| compound | symmetry | case | method | remark | excess energy over the bulk crystal (0 K, surplus atoms referred to Al metal) [eV/atom] | excess energy per nominal surface area (0 K, surplus atoms referred to Al metal) [J/m²] |
|---|---|---|---|---|---|---|
| Pt2Al3 | P-3m1 | free-standing 0.8 nm thick (10-10) film, 7 atomic layers, both faces Al-terminated | DFT-r2SCAN | not checked against measurements | 0.342 | 1.38 |